Calculated properties

[r²SCAN+rVV10] a free-standing (001) film of 6 cation layers cut from polar orthorhombic (Pca21) HfO2, polar axis c, 1×2 cell, with 2 × (OH⁻ added on the positive face and H⁺ added on the negative face), doped with 1 Y for Hf and 1 interstitial H per 52 Å² cell, dopants in the middle layers (remark: not checked against measurements): ECN_av(Y) = 5.7, distance between the closest pair of Y and H atoms = 3.78 angstrom
[RPBE//rev-vdW-DF2] Si2H6* → 2 SiH3* over Cl-covered, Si-terminated NbSi2(10-12) at an Cl density of 9.1 nm⁻², 1.53 nm² surface supercell (remark: the layer has a lower arrangement that the search missed; the surface itself rearranges; counts from the reactant's rearranged layer; the top may be too high, as its layer is in a higher form than the reactant's; the search may have missed a lower arrangement of the layer; may include a further rebuilding of the surface; getting through the layer probably has a higher barrier; only an estimate, as no saddle converged): transition-state energy referenced to the vapour-phase reactant = 2.78 eV
[DFT (r2SCAN)] silicon substituting for cobalt at the coincidence interface of B20-structure CoSi(001) with titanium (0001), substituting on the most open Co site, one antisite atom per 1.15 nm², matched at 6:15 surface cells, rotated by 0°, Ti strained by 3.4% and -0.5% (remark: not checked against measurements; an idealized interface, with no sites tried inside the Ti; the partner has distorted; r2SCAN probably overstates its magnetism; a lower, rearranged form isn't counted; may not be fully relaxed; the host has moments that may be an artifact; the interface was relaxed in a higher electronic state): bulk-to-segregation-site energy difference for the solute, substitutional in bulk CoSi as reference (negative = exothermic segregation) = -1.50 eV
[TASK on r²SCAN+rVV10 geometries] 2H-MoTe2 (P63/mmc) with Zr on 4.17% of the Mo sites (5.4×10²⁰ cm⁻³), bulk layered crystal, periodic array of neutral dopants, at the undoped r2SCAN+rVV10 lattice, site symmetry mm2, no spin-orbit coupling (remark: not checked against measurements; another form is close in energy, and other methods may prefer it): energy change from undoped to doped crystal for the lowest majority-spin sublevel of the conduction band minimum = -0.386 eV, fraction of the majority-spin conduction-band-edge spectral weight in the lowest of its split levels = 7 %, majority-spin energy shift due to doping of the second-lowest-lying level of the split conduction band bottom = -0.050 eV, spectral weight of the second-lowest component of the split conduction band edge, spin majority = 21 %, energy shift with doping of the third-lowest level split from the conduction band edge (majority spin) = 0.015 eV, third-lowest split CB-edge level spectral weight, majority spin = 51 %
[DD-RSH-CAM] ordered In0.25Al0.75As (space group P-43m, cubic), Sr dopant on an Al site (Sr_Al), alloy with an ordered atomic arrangement (remark: this method missed its lab check): (0/−) charge transition level above the VBM = 0.56 eV, (0/−) charge transition level below the CBM = 1.70 eV
[B3LYP-D4/C-PCM] aqueous Ga-N scission with OH⁻ as the etching species (GaF2(H2O)-NHGa(OH)2(H2O) cluster for GaN), hydrolysis reaction, 3 additional explicit waters, etchant concentration 1 mol/L (remark: this method missed its lab check; the metal has fewer neighbors than in many solids, so may react far more easily than its film; the metal may hold too few waters; ωB97M-V's barriers on metals are below measured ones; forms with a further bridge, which can be much lower, were left out): Gibbs free energy rise ΔG (25 °C, between the two barrier-defining points of ωB97M-V) = 52.7 kJ mol⁻¹
[rev-vdW-DF2 with HSE06 band edges] Ga3AlP4 (space group P-43m), S on P's site, an ordered alloy, with the pure elements as reservoirs (remark: not checked against measurements): defect formation enthalpy with the Fermi energy at midgap = -0.22 eV, lowest-formation-energy charge state at midgap = 1 e
[r²SCAN+rVV10] iPrOH adsorbed on bare GaAs(110), coverage 0.74 per nm², intact (remark: this method missed its lab check): adsorption energy, defined as E(adsorbate/surface) − E(surface) − E(free adsorbate) = -1.15 eV
[DFT (PBEsol)] hydroxylated α-cristobalite SiO2(101) (single silanols, 4.9 OH/nm²), band of the Si-O stretch of OH bonded to Si (mixed with the motion of the slab's own bonds; bend of OH bonded to Si; the higher in wavenumber of 2 such; 6 modes per cell) at the reacting site after the step O-H* + MoOCl4 → O-MoOCl3* + HCl, 1.6 nm² supercell (remark: not checked against measurements; the product may have lower forms; rough, from few k-points): IIR per cell (in-plane, x + y) = 530 km/mol
[DFT (r2SCAN)] a-InGaO (In:Ga = 1:1), O atom (bonded to 2 In and 2 Ga at 2.01 to 2.11 Å), undefected host, quenched structure no. 6 (remark: such values missed their lab check; a learned potential made the glass): ¹⁷O quadrupolar coupling constant C_Q = 2.20 MHz, EFG asymmetry parameter η = 0.75
[PBEsol (partly with r²SCAN force constants) + T-matrix and Boltzmann transport] carbon (space group Fd-3m, cubic), Mg interstitial (Mg_i), q = -2, without phonon-carrier scattering (remark: the same calculation in r2SCAN missed its lab check on dopants that give free carriers; from a small supercell, whose images affect the defect strongly): critical defect density nc for a 10% loss of lattice thermal conductivity (LTC) at 300 K = 9.6e+17 per cm³, critical defect density nc for a 50% loss of lattice thermal conductivity (LTC) at 300 K = 1.2e+19 per cm³
[HSE06 on r²SCAN geometries] amorphous In-Ga-Zn-O (In:Ga:Zn = 1:3:2), O atom (bonded to 2 Ga and 1 Zn at 1.84 to 1.98 Å), undefected host, quenched structure no. 6 (remark: such values missed their lab check; a learned potential made the glass): ¹⁷O quadrupolar coupling constant C_Q = 4.71 MHz
[ωB97X-D3(BJ)] exit-channel complex of the gas-phase protolysis Sb(N(CH3)2)3 + HI ⟶ Sb(N(CH3)2)2I + HN(CH3)2, multiplicity = 1: length of the Sb–N bond that is cleaved in the reaction = 2.78 angstrom, Sb–N Mayer BO (bond cleaved in the reaction) = 0.12, length of the H–I bond that is cleaved in the reaction = 3.60 angstrom, H–I Mayer BO (bond cleaved in the reaction) = 0.00, Sb-I internuclear distance for the bond formed in going from reactants to products = 2.73 angstrom, Mayer bond order of the new Sb–I bond made by the reaction = 0.95
[DFT (r2SCAN)] interstitial fluorine in an m-HfO2(010) stack contacted on both sides by TiN(001) electrodes, with an O excess of 7.5 nm⁻², at a depth of 2.4 Å into the electrode from interface 1, 9.4×10¹³ cm⁻² (remark: one site in one model; the defect moves or rebonds away from this site; includes a wider rearrangement of the stack; not checked against measurements): defect formation energy at the electrode Fermi level, referenced to F2 molecules = -1.20 eV
[binary-encounter-Bethe (BEB) theory on G0W0 levels//ωB97X-D3(BJ)] gaseous TiCp(NMe2)3, name: (cyclopentadienyl)tris(dimethylamido)titanium (remark: not checked against measurements): electron-impact ionisation rate coefficient for Maxwellian electrons at kT = 2 eV = 2.1e-15 m³/s, electron-impact ionisation rate coefficient for Maxwellian electrons at kT = 3 eV = 1.3e-14 m³/s, electron-impact ionisation rate coefficient for Maxwellian electrons at kT = 5 eV = 7e-14 m³/s, electron-impact ionisation rate coefficient for Maxwellian electrons at kT = 10 eV = 3.3e-13 m³/s
[PBEsol on r²SCAN geometries] TiRu (space group Pm-3m, cubic), vacancy-assisted Cr migration, substituting for Ru, as a complex with a vacant Ru site (remark: not checked against measurements): Eb(solute–vacancy), with Eb > 0 for attraction = -0.08 eV